Simulation summary

## V$_{6}$MoFe (Pm$\bar{3}$, #200)
LAK results
theoretical band gap E$_{g}$: 0.00 eV

## ordered GeSe$_{0.25}$Te$_{0.75}$ (Cm, #8)
HSE12 results
theoretical band gap E$_{g}$: 0.93 eV

## Zn$_{2}$Pb$_{3}$SnS$_{6}$ (P3m1, #156)
HSE06 results
remark: doubtful: it relaxed to a cell whose proportions differ from the given one's by over 8%
theoretical band gap E$_{g}$: 0.57 eV

## BaAgBi (P6$_{3}$/mmc, #194), +3% (11$\bar{2}$0) biaxial strain
PBEsol results
theoretical band gap E$_{g}$: 0.00 eV

## Mg$_{2}$Hg$_{3}$Zn$_{2}$Te$_{7}$ (R3m, #160), -0.75% (10$\bar{1}$0) biaxial strain
PBEsol results
remark: doubtful: the gap is so narrow that the bands may be crossed or inverted
theoretical band gap E$_{g}$: 0.12 eV

## YIr$_{3}$Si$_{2}$ (P6/mmm, #191)
HSE06 results
theoretical band gap E$_{g}$: 0.00 eV

## InSiO$_{3}$ (P$\bar{3}$1m, #162), -3% uniaxial strain parallel to [1$\bar{1}$00]
TASK results
theoretical band gap E$_{g}$: 3.47 eV

## C12H11Cl3CoN6 (P-1), at 1 GPa
HSE06+D3(BJ) results
theoretical band gap E$_{g}$: 3.72 eV

## epsilon-Bi$_{2}$O$_{3}$ (Pccn, #56), under uniaxial strain of +2% in the [100] direction, other dimensions fixed
PBEsol results
theoretical band gap E$_{g}$: 2.26 eV
expt.: Bi2O3 (phase not stated): band gap 2.8 eV (n-type)

## Ag$_{2}$CuAl$_{6}$ (Immm, #71)
r²SCAN results
theoretical band gap E$_{g}$: 0.00 eV

## Mg$_{3}$Mn$_{3}$Se$_{2}$Te$_{4}$ (P3m1, #156)
TASK results
theoretical band gap E$_{g}$: 1.71 eV

## PbNiBiF (P4/nmm, #129), under uniaxial strain of +1.5% in the [001] direction, other dimensions fixed
HSE06 results
theoretical band gap E$_{g}$: 0.00 eV